DFT results

## Sc12Ni6Al in Im-3
r2SCAN results
atomic volume: 19 Å^3/atom